Calculated properties

RPBE//rev-vdW-DF2 predicts that the reaction Mo(N(CH3)2)3(NH2)* + H* → Mo(N(CH3)2)2(NH2)* + HN(CH3)2* on Mo/N-terminated β-Mo2N(001) (remark: this method puts whole depositions too far uphill) has a ΔE$_{rxn}$ (species adsorbed separately) of -0.70 eV.
PBEsol gives adsorbed H* on the (110) facet of RuAl (ruthenium aluminide) (space group Pm$\bar{3}$m) (unreconstructed vicinal (5 4 $\bar{1}$) surface, steps along [1$\bar{1}$1], terrace width 10.9 Å, one H per 10.3 Å of step length, H at a mid-terrace site coordinated to 2 terrace Ru) a vertical distance above the unrelaxed terrace plane of 0.95 angstrom, a distance from hydrogen to the closest ruthenium atom (lesser of 2 distinct values) of 1.79 angstrom and a shortest H-Ru interatomic distance, higher of 2 distinct values of 1.80 angstrom.
HSE06 gives C on O's site next to Ge on Ga's site in beta-Ga2O3 (space group C2/m) (charge 0, spin 1/2, on the Ga site with 4 O at a mean 1.84 Å and the O site with 3 Ga at a mean 1.87 Å, about C1 symmetry, nucleus: Ge with 3 O at 1.79 to 1.81 Å and 1 C at 1.83 Å, part of the defect, 1.83 Å from the atom with the most spin) (remark: the isotropic part lacks core polarization) a germanium-73 hyperfine tensor eigenvalue closest to zero of 26.9 MHz, an intermediate-magnitude principal value of the ⁷³Ge hyperfine tensor of 30.7 MHz and a ⁷³Ge principal hyperfine coupling constant (largest in magnitude) of 31.2 MHz.
r²SCAN gives Ga substituting for Al at the Al core of a 90° Shockley partial in AlSb (aluminum antimonide) (space group F$\bar{4}$3m) (Burgers vector 1/6⟨112⟩, line along ⟨110⟩, glide plane (111), core structure: glide set, with the double-period reconstruction, one defect per 17.5 Å of line) (remark: this method missed its lab check in Si) a dislocation binding energy of the defect with charge 0, positive if attractive of 0.23 eV.
r²SCAN+rVV10 gives the SnS-type monolayer Sn$_2$STe with Sn and S in the upper half and Sn and Te in the lower half (zigzag-polarized form, at the polar phase's lattice) (remark: not checked against measurements; the gap closes away from the polar form, so it's sensitive to the k-mesh) an E − E$_{polar}$ of 183.79 meV per 4-atom cell.
rev-vdW-DF2 gives the band of the antisymmetric N-H stretch of weakly hydrogen-bonded NH2 bonded to Hf and Si (one mode per cell) at the reacting site before the step N-Hf(NH2)(NMe2)2* + NH3 → N-Hf(NH2)2(NMe2)* + HNMe2 (earlier: Hf(NMe2)4 binds at N-H and loses NMe2 as HNMe2, then NH3 replaces the grafted group's NMe2 with NH2, releasing HNMe2) on β-Si$_3$N$_4$(0001) with surface densities of 6.0 nm⁻² for NH$_2$ and 6.0 nm⁻² for NH (supercell cross-section 1.5 nm²) (remark: such values missed their lab check in r2SCAN+rVV10) a harmonic frequency of 3423 cm-1.
r²SCAN on HSE06 geometries gives C on B's site next to C on N's site in h-BN (space group P63/mmc) (at the measured lattice, charge -1, spin 1/2, about C2v symmetry, nucleus: N with 1 C at 1.42 Å and 2 B at 1.44 to 1.46 Å, 1.42 Å from the atom with the most spin, mean of 2 alike) a ¹⁴N nuclear quadrupole coupling constant of 1.84 MHz and a site spin magnetisation (Voronoi-cell integration) of 0.005 electrons.
r²SCAN+rVV10 with PBEsol's Born charges and ε∞ gives anatase TiO$_2$ co-doped with 1 Al and 1 V on Ti sites per 16 formula units (lowest-energy arrangement found, relaxed stress-free, SG Pm, a ≤ b per the ideal anatase lattice, single domain at 0 K with strain fixed) (remark: this method missed its lab check; the cell is polar, so this may be a frozen ferroelectric's response) a static relative permittivity ε$_r$ (lowest principal value) of 29.0, a second-largest eigenvalue of the total (electronic + ionic) dielectric tensor of 49.2 and a maximum principal static relative permittivity of 88.5.
r²SCAN ΔSCF on r²SCAN+rVV10 geometries gives a C atom (in C2H5; bonded to 3 H and C) of the adsorbed product of the step ZnEt2 → ZnEt* + Et* on pristine AlN (10$\bar{1}$0) facet (at a coverage of 1.08/nm²) (remark: not checked against measurements; the product may have lower forms) a shift in C 1s core-electron binding energy from that of C bonded to 3 H and C in gas-phase ZnEt2 of -0.84 eV, an initial-state part of the C 1s shift (relative to C bonded to 3 H and C in gaseous ZnEt2) of 0.71 eV and a relaxation (final-state) contribution to the C 1s core-level shift relative to C bonded to 3 H and C in gaseous Zn(C2H5)2 of -1.55 eV.
r²SCAN+rVV10 gives a shorted capacitor of polar (Pca21) Hf0.5Zr0.5O2 (111) between Ru(0001) electrodes (6 cation planes thick, ordered alloy, hcp Ru strained to fit the film, abrupt single-domain model, polarization counted from cubic fluorite, with Pt in place of the metal of the electrode's first plane at its top interface, polarized toward the top interface, at the interface that the polarization points away from) (remark: not checked against measurements) an interfacial O–Ru contact density (O in the film, Ru in the electrode) of 11.0 per nm², a d$_{min}$(O_film–Ru_electrode) of 1.98 angstrom, an average length of interfacial contacts between O atoms of the film and Ru atoms of the electrode of 2.19 angstrom, an interfacial Zr–Ru contact density (Zr in the film, Ru in the electrode) of 17.7 per nm², a d$_{min}$(Zr_film–Ru_electrode) of 2.98 angstrom and an average length of interfacial contacts between Zr atoms of the film and Ru atoms of the electrode of 3.45 angstrom.
HSE06 ΔSCF on r²SCAN geometries gives the Al$_{Ge}$–S$_{Ge}$ complex in diamond-cubic germanium (space group Fd$\bar{3}$m) (at the measured lattice, charge +1, atom: Al with 1 S at 2.44 Å and 3 Ge at 2.45 to 2.46 Å, part of the defect) (remark: such values missed their lab check, which had only other elements; one k-point can split like atoms by about 0.3 eV) a ΔE$_B$(Al 2p) relative to Al_Ge (q = -1) of 1.29 eV.
r²SCAN with half a core hole gives an O atom (neighbours Ga at 1.86 Å (which has 4 O), Zn at 1.97 Å (4 O), In at 2.15 Å (5 O), Zn at 2.31 Å (5 O)) in amorphous In-Ga-Zn-O (In:Ga:Zn = 1:1:2) (undefected host, quenched structure no. 5, broadening width 1 eV, energies corrected to reproduce the experimental peak in ZnO) (remark: not checked against measurements; a learned potential made the glass) a σ$_{peak}$ (O K-edge absorption, 1st of 2 peaks) of 0.97 Mb and an O K-edge XANES peak height (absolute cross section, 2nd of 2 peaks) of 1.12 Mb.
LAK on r²SCAN geometries predicts that an O atom (bonded to 3 Ga; 3.95 Å from the defect) at interstitial H (charge -1; as H on metal; nearest metals Ga at 1.7 Å, Zn at 1.8 Å, Ga at 2.2 Å, Zn at 3.0 Å and Ga at 3.1 Å) in non-crystalline Ga-Zn oxide of metal composition Ga:Zn = 2:1 (remark: such values missed their lab check; a learned potential made the glass; usually not the lowest form at this charge) has a ¹⁷O quadrupole coupling C_Q (eQV_zz/h) of 3.57 MHz.
HSE06 predicts that the Hg$_{Si}$ defect in 4H-silicon carbide (4H polytype, charge -1, spin 1/2, on the hexagonal site of Si, about C1 symmetry, nucleus: C with 3 Si at 1.82 to 1.85 Å and 1 Hg at 2.17 Å, 3.51 Å from the atom with the most spin) has a ¹³C hyperfine A-tensor eigenvalue closest to zero of -1.60 MHz, a principal ¹³C hyperfine coupling constant of intermediate magnitude of -2.02 MHz, a ¹³C hyperfine principal value A$_{zz}$ (largest in magnitude) of 53.8 MHz and a core-polarization correction to the ¹³C Fermi-contact hyperfine coupling of -21.7 MHz.
r²SCAN predicts that lithium diffusion by exchange with a vacancy in IrO$_2$ (iridium oxide) (space group P4$_2$/mnm) (substitutional on the Ir site, paired with V_Ir) (remark: not checked against measurements; a structure wasn't relaxed in its final electronic state) has a binding energy of the solute–vacancy pair (positive values mean binding) of 0.03 eV.
PBEsol + Kubo-Greenwood gives a random distribution of S on the Si sublattice of NiSi (nickel monosilicide) (space group Pnma) (c = 12.0/100 per lattice site, or 24% relative to Si sites only, static ions, directional average) a residual resistivity ρ$_0$ of 98.3 μΩ-cm and a residual resistivity per unit defect concentration of 8.2 μΩ cm per % of sites.